## Ta3B2 [No. 127], gold dopant on a tantalum site (AuTa) (12-fold site), 1 in 18
GAM results
density of states within about 0.4 eV of the Fermi level: 0.290 states/eV per atom

## Zr3Nb3C2N4 [No. 99], neutral vacancy on the zirconium sublattice (VZr) (site 3 of 3), 48-atom cell
HSE06 hybrid DFT results
density of states within about 0.4 eV of the Fermi level: 0.254 states/eV per atom

## CaAg6Al6 [No. 12], neutral vacancy on the aluminum sublattice (VAl) (site 2 of 2), 26-atom cell
DFT-LDA results
density of states within about 0.4 eV of the Fermi level: 0.314 states/eV per atom

## CrV2S4 [No. 2]
r2SCAN meta-GGA results
remark: doubtful: the cells may be in different spin or electronic states, so their differences needn't come from the stated change
density of states within about 0.4 eV of the Fermi level: 0.428 states/eV per atom

## La2RuSi [R3m], neutral Ru vacancy, 28-atom cell
r2SCAN meta-GGA results
remark: doubtful: the average over energy may be far from the value at the Fermi level itself, and can even change the other way
density of states within about 0.4 eV of the Fermi level: 0.993 states/eV per atom

## HfPtNi4 [No. 216], copper dopant on a platinum site (CuPt), 1 in 4
HISS results
density of states within about 0.4 eV of the Fermi level: 0.470 states/eV per atom

## RhPd4 [R-3m]
r2SCAN+SOC results
density of states within about 0.4 eV of the Fermi level: 1.617 states/eV per atom

## HfTaW2Si4C8 [Cm]
DFT (PBEsol) results
density of states within about 0.4 eV of the Fermi level: 0.330 states/eV per atom
energy of mixing from HfWSi2C4 and TaWSi2C4 in the P3m1 structure: -1.135 meV/atom

## MoN [P63/mmc], Lu substituting for Mo (site 1 of 2), 6.25% Lu
DFT (PBEsol) results
density of states within about 0.4 eV of the Fermi level: 0.402 states/eV per atom

## YRu4P12 [No. 204], antimony dopant on a phosphorus site (SbP), 1 in 24
rVV10 results
remark: doubtful: the average over energy may be far from the value at the Fermi level itself, and can even change the other way
density of states within about 0.4 eV of the Fermi level: 0.184 states/eV per atom

## MoVSe2Te2 [P3m1], Ga substituting for Mo, 1 in 4
rVV10 results
density of states within about 0.4 eV of the Fermi level: 0.535 states/eV per atom
spin polarisation near the Fermi level: -12.30 %
net spin moment of the cell: 4.161 μB
largest spin moment on one atom: 0.908 μB

## MnRh2Al [Fm-3m], Co substituting for Mn, 1 in 8
BEEF-vdW results
density of states within about 0.4 eV of the Fermi level: 0.637 states/eV per atom
spin polarisation near the Fermi level: 48.28 %
net spin moment of the cell: 31.88 μB
largest spin moment on one atom: 3.461 μB